Calculated properties

the study of doping limits (r²SCAN+rVV10, against HSE06's band edges) predicts that CsCl-type TlCl has a p-type doping limit above the valence-band top of 0.01 eV and a n-type doping limit below the conduction-band bottom of 0.23 eV.
r²SCAN+rVV10 gives the (001) surface of RhScBa₃AsO₄ in P4/nmm, No. 129 a surface energy of 0.6 J/m².
r2SCAN gives a neutral vacancy on the S sublattice in FeMnCo₂S₄ in I-4, No. 82 a change of the net moment by a vacancy of 0.00 μB.
r2SCAN gives W₈VNbTiCsSi₂₂N₄₄ in Pm, No. 6 a formation energy of -1.1 eV per atom.
DD-RSH-CAM with spin-orbit coupling gives Lu₃Ba₄NaH₆O₆ in R-3, No. 148 a calculated excess of the least direct gap over the band gap by DD-RSH-CAM of 0.04 eV.
r2SCAN gives TiZnGa2 in Pmma a volume of 15 Å³ per atom.
r2SCAN gives LaMnBi2 in P4/nmm a volume of 29 Å³ per atom.
the study of adsorption in the RPA (on RPBE's orbitals and structures) predicts that the (10-10) surface of Mo₂Nb₃Ge₃C in P6₃/mcm, No. 193 (sites: 2) has an energy of CO on one atom less that at its best other site, in the RPA of -0.21 eV.
r2SCAN gives the (001) surface of Al₅Ti₂Ge in Cmmm, No. 65 a work function of 4.1 eV.
r2SCAN predicts that Pt4Sn3Sb in P63/mmc has a formation energy of -0.6 eV per atom.
r2SCAN predicts that Zr₄Y₃O₁₂F in R3, No. 146 has a hole self-trapping energy of 0.76 eV and a depth of the self-trapped hole's level of 1.95 eV.
DD-RSH-CAM with spin-orbit coupling predicts that CaBi2S4 in R-3m has a calculated band gap of 1.3 eV.